LuNi4P2 [P42/mnm, #136], (100) biaxial strain, ε = +1.5% by MACE-MPA-0 (machine-learned potential) => E_strained − E_unstrained 4.262 meV atom⁻¹, ⟨σ_∥⟩ (tension positive) 3.504 GPa
kesterite Cu2ZnSnSe4 [I-4, #82], under uniaxial strain of -2% in the [110] direction by PBEsol => E_strained − E_unstrained 2.092 meV atom⁻¹, σ (uniaxial, tension positive) -1.447 GPa
Fe2PtNi [Pmmm, #47], (010) biaxial strain, ε = -1.6% by PBEsol (remark: doubtful) => E_strained − E_unstrained 6.930 meV atom⁻¹
Cd2As3I [C2/c, #15], (001) biaxial strain, ε = +3% by PET-OMat-S (machine-learned potential) => E_strained − E_unstrained 10.50 meV atom⁻¹, ⟨σ_∥⟩ (tension positive) 1.880 GPa
SnSi3O8 [C2/m, #12], (010)-plane biaxial strain: -3%, cell clamped out of plane by r2SCAN (remark: doubtful) => E_strained − E_unstrained 34.14 meV atom⁻¹
WMoS4, sheet, under an in-plane biaxial strain of +0.5% by Stillinger-Weber (force field) => E_strained − E_unstrained 0.650 meV atom⁻¹, average in-plane stress σ_2D (+ tensile, − compressive) 0.720 N/m
CdCl2 [R-3m, #166], [1-100] axis strained by +1.5%, remaining dimensions unchanged by PBE+D3(BJ) => E_strained − E_unstrained 0.534 meV atom⁻¹, σ (uniaxial, tension positive) 0.791 GPa
GeSi4 [R3m, #160], [11-20] axis strained by -2.25%, remaining dimensions unchanged by Tersoff (force field) => E_strained − E_unstrained 5.779 meV atom⁻¹, σ (uniaxial, tension positive) -4.041 GPa
quartz (SiO2) [P3121, #152], under uniaxial strain of +2% in the [0001] direction by PBE => E_strained − E_unstrained 1.546 meV atom⁻¹, σ (uniaxial, tension positive) 1.944 GPa
SrCaMg4 [P63mc], -1.5% biaxial strain in the (0001) plane by PET-OMat-S (machine-learned potential) => E_strained − E_unstrained 2.428 meV atom⁻¹, ⟨σ_∥⟩ (tension positive) -0.917 GPa
GaInPSb [R3m, #160], under uniaxial strain of -0.8% in the [0001] direction by PBEsol => E_strained − E_unstrained 0.587 meV atom⁻¹, σ (uniaxial, tension positive) -0.832 GPa
Cd3Se2Te [P3m1, #156], under uniaxial strain of +0.75% in the [0001] direction by bond-order (force field) => E_strained − E_unstrained 0.307 meV atom⁻¹, σ (uniaxial, tension positive) 0.448 GPa
Zn2SSe [P3m1, #156], (0001) biaxial strain, ε = -2.4% by MACE-MPA-0 (machine-learned potential) => E_strained − E_unstrained 10.83 meV atom⁻¹, ⟨σ_∥⟩ (tension positive) -3.409 GPa
CaSn3Se2S2 [P4/mmm, #123], (001) biaxial strain, ε = -1% by LDA => E_strained − E_unstrained 2.565 meV atom⁻¹, ⟨σ_∥⟩ (tension positive) -1.745 GPa
C14 YOs2, (0001) biaxial strain, ε = -1.5% by PBEsol (remark: doubtful) => E_strained − E_unstrained 8.481 meV atom⁻¹
LaAlO3 [I4/mcm], +2% uniaxial strain along [001] by RPBE => E_strained − E_unstrained 2.667 meV atom⁻¹, σ (uniaxial, tension positive) 4.176 GPa